DFT results

At the r2SCAN with a full core hole level, an O atom (neighbours Ga at 1.90 Å (which has 4 O), Ga at 1.90 Å (4 O), Ga at 1.98 Å (4 O)) in a-InGaZnO4 (cooling rate 3 K/ps) (defect-free, quenched sample 3, 1 eV broadening, energy scale calibrated to ZnO's measured peak) (remark: not checked against measurements; a learned potential made the glass) shows a peak absorption cross section at the oxygen K edge (1st peak out of 2) of 1.14 Mb and a cross section at the 2nd of 2 maxima in the O K-edge NEXAFS of 1.00 Mb. According to LAK on r2SCAN geometries, an In atom (neighbours O at 2.06, 2.07, 2.11, 2.15 and 2.23 Å; nearest metal Ga at 3.08 Å; 3.52 Å from the defect) at an O vacancy (charge +1; the missing O was bonded to 4 Ga; nearest metals Ga at 1.9 Å, Ga at 2.2 Å, Ga at 2.3 Å, Ga at 2.4 Å and Ga at 3.5 Å) in amorphous In-Ga oxide (In:Ga = 1:5) (remark: not checked against measurements; a learned potential made the glass; it may ionize in a larger cell; the isotropic part lacks core polarization; this form is never the stable one in HSE06) has an a_iso(¹¹⁵In) of 91.0 MHz, a principal value of A(¹¹⁵In) with the smallest magnitude of 91.0 MHz, a ¹¹⁵In hyperfine interaction along the principal axis of second-strongest coupling of 91.0 MHz and a largest-magnitude principal value of the ¹¹⁵In hyperfine tensor of 92.0 MHz. At the PBEsol level, wurtzite AlN with Ca on 8.33% of the cation sites and Si on 8.33% of the cation sites (stress-free, one quasi-random Al40Ca4Si4N48 cell) (remark: the same calculation in r2SCAN+rVV10 missed its lab check) shows a squared thickness-mode coupling factor k_t² of 8.0 %. At the r2SCAN level, the N_O defect in a-Ga-Zn-O (Ga/Zn = 1/5) (at an O site originally bonded to Zn at 1.89 Å, Zn at 1.94 Å, Zn at 1.96 Å, Zn at 2.19 Å) (remark: a learned potential made the glass; not checked against measurements, and a related check on crystals missed; one site in one model) shows a reaction energy Er for occupying the vacant O site from ½N2 (charge state going from 0 to -1, electron chemical potential at the CBM, negative if downhill) of 0.78 eV and a reaction energy Er for occupying the vacant O site from ½N2 (charge state going from +2 to -1, electron chemical potential at the CBM, negative if downhill) of 0.44 eV. According to HSE06, La-doped wurtzite ZnO with La on 8.33% of cation sites and charge-compensating vacancies on 4.17% of cation sites (stress-free, one quasi-random Zn42La4O48 cell) (remark: the same calculation in r2SCAN+rVV10 missed its lab check) has a high-frequency dielectric constant perpendicular to the c axis of 3.74 and a high-frequency dielectric constant parallel to the c axis of 3.83. According to r2SCAN+rVV10, NH3 adsorbed on an α-cristobalite SiO2(101) slab carrying 4.9 Si-CH3 per nm² (coverage 0.61 per nm², intact) has a substrate deformation energy E_def,sub of 0.03 eV, an adsorbate strain energy (distortion/interaction analysis) of 0.00 eV, an interaction energy between the deformed adsorbate and the deformed surface of -0.30 eV, an adsorption energy contribution from nonlocal vdW correlation of -0.13 eV, a ZPE change on adsorption of 0.06 eV and a highest harmonic ν̃ of the adsorbate of 3582 cm-1. According to PBE0-D3(BJ)//ωB97X-D3(BJ), gaseous ZnH(vinyl) (name: hydrido(vinyl)zinc) (remark: not checked against measurements) has an ionisation energy (vertical) of 9.79 eV and an adiabatic ionization energy (AIE) of 9.07 eV. According to r2SCAN (VASP), Zr on Ru's site at the intrinsic stacking fault on (111) in Ru (space group Fm-3m) (relative to its site in the bulk) (remark: not checked against measurements) has a site energy at 1.1 Å from the fault center (hexagonal stacking) of 0.487 eV, a site energy ΔE in a cubic (ABC) stacking environment, 3.2 Å from the central plane of the planar defect of 0.099 eV, a site energy ΔE in a cubic (ABC) stacking environment, 5.4 Å from the central plane of the planar defect of -0.086 eV and a site energy ΔE in a cubic (ABC) stacking environment, 9.8 Å from the central plane of the planar defect of -0.010 eV. According to r2SCAN, GaAs (F-43m) with Sn on 6.25% of the Ga sites (1.4×10²¹ cm⁻³) (periodic array of neutral dopants, at the undoped r2SCAN lattice) (remark: the same calculation in HSE06 missed its lab check) has an optical effective mass change with SOC relative to the value without SOC (undoped host, rigid bands, equal electron count) of 0.0 %. At the r2SCAN-D4//ωB97X-D3(BJ) level, the gas-phase dissociation Si(NMe2)(OH) → Si(OH) + NMe2 (remark: not checked against measurements) shows a bond dissociation energy D_0 of 3.78 eV. At the ωB97M-V/SMD//B3LYP-D4 with no outer waters level, [WF6(OH)]⁻(aq) (capped octahedral, singlet) shows a WBI_min(W–F) of 0.62, a max. WBI(W–F) of 0.68 and a W–hydroxido Wiberg BO of 1.00. According to rev-vdW-DF2, CH2NH2 adsorbed on Si-terminated TaSi2(10-12) has a total net Bader charge summed over the adsorbate atoms of -0.62 e, a ΔΦ upon adsorption (1 adsorbate per 1.53 nm²) of -0.48 eV and a highest unscaled harmonic adsorbate frequency ω_max of 3358 cm-1. According to LAK + Landauer transport, the MnP-type NiSi(010) / NaCl-type TiN(111) (7 atomic planes, N-terminated) / MnP-type NiSi(010) junction (listed from the bottom up, matched at 4:15:4 surface cells, strained by up to 3.7%, each crystal's close-packed rows turned from the last one's by 5° then 5°) (remark: the same calculation in r2SCAN missed its lab check on sharp joins of pure metals; an idealized interface; may not be converged) has a specific resistance of 4.98 fΩ m², a mean electron reflection probability of 73.6 % and a Landauer G/A of 0.1478 ×10¹⁵ S/m². According to PBEsol, an aluminum(243) slab (space group Fm-3m) (unreconstructed, vicinal to (111)) (remark: not checked against measurements) has a γ_surf of 1.12 J m⁻². In experiments on Al (Fm-3m), the mean surface energy is 1.14 J/m² (in ultra high vacuum or helium). According to transition-state theory on HSE06-D3(BJ)//r2SCAN+rVV10, the reaction PH2* → PH* + H* (decomposition of an adsorbed fragment; the group's H moves to a surface Ge atom that is bonded to its site, and its P atom bonds to a surface Ge atom that is bonded to its site) at neighbouring atoms of two dimers in one row (Ge-PH2 and Ge-H) on otherwise clean Ge(001)-2×1 (2.56 nm² cell) (remark: r2SCAN+rVV10 missed its lab check on barriers) has a log10(k/s⁻¹) at 300 °C of 4.5, a log10(k/s⁻¹) at 400 °C of 5.7 and a log10(k/s⁻¹) at 500 °C of 6.6. According to r2SCAN, an unsupported nanowire of diameter 0.46 nm with its axis along [100], made of dimolybdenum nitride (space group I41/amd) (6 atoms per repeat, as Mo4N2) (remark: magnetic here, unlike the bulk, perhaps spuriously; another spin state competes) has a g(EF), electronic density of states per atom at the Fermi level of 0.500 states/(eV atom). According to HISS, a C dangling bond back-bonded to three Si atoms near the interface of SiO2 on the polar (0001) and (000-1) faces of 4H-SiC (0.8 Å into the 4H-SiC from interface 2, the C face, (000-1), of 4H-SiC against SiO2, total charge +1, reaction: among the atoms of C-H + H on an anion, a step that breaks C-H and C-H and forms H-H) (remark: one path at one site in one model; a more direct path may be much lower; a higher saddle may be missing; the same calculation in HSE06 missed its lab check) has an energy of the transition state relative to the neutral dangling bond alone, H2 in the gas and a hole at the valence edge of 4H-SiC of 1.02 eV. At the LC-ωPBE-D3(BJ)/SMD//B3LYP-D4 with no outer waters and a literature proton hydration energy level, the aqueous half-reaction [CeF4(H2O)4] + e⁻ ⇌ [CeF4(H2O)2]⁻ + 2 H2O (remark: the same calculation in ωB97M-V/SMD missed its lab check; the method's mean absolute error on like measurements is 0.44 V) shows an E⁰ vs. standard hydrogen electrode of 1.08 V. According to r2SCAN+rVV10, P21/c ZrO2 doped with 6.25% Si on cation sites, the dopants filling adjacent cation planes in turn perpendicular to the b axis of the polar phase (stress-free, Zr30Si2O64 cell) (remark: not checked against measurements; the monoclinic phase is strongly distorted) has a relative energy with respect to the ferroelectric Pca2_1 phase of -39.0 meV per formula unit. At the transition-state theory on ωB97M-V//r2SCAN+rVV10 level, bis(cyclopentadienyl)dihydridomolybdenum adsorbed on a full inhibitor layer of bis(dimethylamino)dimethylsilane (bound by SiMe2(NMe2)2 + H* → SiC4H12N* + C2H7N; 1.8 per nm²) on amorphous Al2O3 with 7.2×10¹⁴ OH/cm² (1.11 nm² cell, gas at 10 Pa) (remark: not checked against measurements; one patch of a glass that a learned potential made; the slab has a lower form; with estimated vibrations) shows a log₁₀ of the equilibrium fractional surface coverage of the undissociated molecule at 250 °C, reactions excluded of -7.3. According to DD-r2SCAN, a N–H defect pair (N_O–H_i) in hafnium oxide (space group Pca21) (in its lowest form at each charge) (remark: not checked against measurements) has a P_min (q = -2, EF at VBM), lowest principal value of the elastic dipole tensor Pij (P > 0 for expansion) of 1.9 eV, an intermediate principal value of the elastic dipole tensor (positive = expansive) for charge state -2, Fermi level at the VBM of 11.0 eV and a highest principal component of the elastic dipole tensor, P_max (charge state -2, Fermi level at the valence band maximum, positive for expansion of the host) of 16.6 eV. At the r2SCAN+rVV10//rev-vdW-DF2 level, the reaction C6H6* → cyclo[CCHCHCHCHCH]* + H* on Cu(111) (remark: the same calculation in rev-vdW-DF2 missed its lab check) shows a forward activation barrier from the adsorbed reactant of 1.59 eV and a transition-state level on the energy profile, with the gas-phase reactant as zero of 0.78 eV. At the HSE06 level, the La interstitial (La_i) in 4H-silicon carbide (space group P63mc) (in the lowest form on its migration path) (remark: not checked against measurements) shows a P_min (q = +3, EF at VBM), lowest principal value of the elastic dipole tensor Pij (P > 0 for expansion) of 19.9 eV, an intermediate principal value of the elastic dipole tensor (positive = expansive) for charge state +3, Fermi level at the VBM of 45.4 eV and a highest principal component of the elastic dipole tensor, P_max (charge state +3, Fermi level at the valence band maximum, positive for expansion of the host) of 47.7 eV. According to B2GP-PLYP-D3(BJ)//ωB97X-D3(BJ), the gas-phase ion-pair formation e⁻ + dmamp → CH2NMe2⁻ + Me2CO⁺ + e⁻ (parent molecule: 1-dimethylamino-2-methyl-2-propoxyl radical) (remark: not checked against measurements) has a thermochemical reaction threshold ΔE(0 K) of 9.55 eV. According to B2GP-PLYP-D3(BJ)//ωB97X-D3(BJ), the gas-phase dissociative ionization e⁻ + SnMe2I → SnMe2⁺ + I + 2 e⁻ (remark: not checked against measurements) has a thermochemical reaction threshold ΔE(0 K) of 9.52 eV. According to DD-PBE0, the N_O defect in a-Ga-Zn-O (Ga/Zn = 1/1) (at an O site originally bonded to Ga at 1.83 Å, Ga at 1.88 Å, Zn at 1.99 Å, Fermi level at the conduction band minimum, against ½N2 and ½O2) (remark: a learned potential made the glass; not checked against measurements, and a related check on crystals missed; a single hole may be bound too weakly; one site in one model) has an E_f (q = 0) of 4.35 eV. According to transition-state theory on ωB97M-V//PBE0-D3(BJ) with Lindemann falloff, the gas-phase reaction Si(CH3)3(OC(CF3)(CHC(CF3)(O))) → Si(CH3)3(OH) + CF3CCC(CF3)O (remark: this method missed its lab check on main-group rates) has a log10 of the first-order rate constant in s⁻¹ at 300 °C under 100 Pa of N2 of -14.7. At the transition-state theory on PBE0-D3(BJ) with Lindemann falloff level, the gas-phase reaction Si(CH3)3(OC(CH3)(CHC(CH3)(O))) → Si(CH2)(CH3)(OC(CH3)(CHC(CH3)(O))) + CH4 (remark: the same calculation in ωB97M-V missed its lab check on main-group rates) shows a log10 of the first-order rate constant in s⁻¹ at 300 °C under 100 Pa of N2 of -15.0. At the r2SCAN+rVV10 level, the reaction Ti-O + H2 → Ti-H + H-O of one molecule with one Ti-O bond in non-crystalline TiO2 (at one 1.83 Å bond picked for a low transition state, with the attacked Ti bonded to 6 O, and the leaving O to 2 Ti at an angle of 146° to the bond) (remark: a learned potential made the glass; other bonds change too; reducing the cations instead may be far more favourable; the attacked bond doesn't fully break; a higher saddle may lie on the way) shows a ΔE_ZPE at the TS (vs. free gas + empty glass) of 0.11 eV. According to ωB97M-V//ωB97X-D3(BJ), the gas-phase dissociative electron attachment e⁻ + SiCl2(SMe2) → SiCl(SMe2) + Cl⁻ (remark: not checked against measurements) has a thermochemical reaction threshold ΔE(0 K) of 0.80 eV. At the r2SCAN+rVV10 on rescaled r2SCAN geometries level, H bound to the Al vacancy in Ti2AlC (space group P63/mmc) (H next to 3 Ti, including the vacancy's formation, H taken from H2 gas, removed Al referred to the pure element) (remark: not checked against measurements) shows a solution energy E_sol excluding zero-point energy of 2.07 eV and an energy of solution corrected for zero-point vibrations using r2SCAN frequencies of 2.14 eV. According to ωB97M-V//ωB97X-D3(BJ), gaseous NiCl2(NMe3) (name: dichloro(trimethylamine)nickel) (remark: not checked against measurements) has an adiabatic ionisation potential (AIP) for forming the cation as weakly bound fragments of 8.81 eV, a vertical electron affinity EA_v of 1.74 eV, an adiabatic electron affinity EA_ad of 1.95 eV and a vertical electron detachment energy of the anion of 2.09 eV.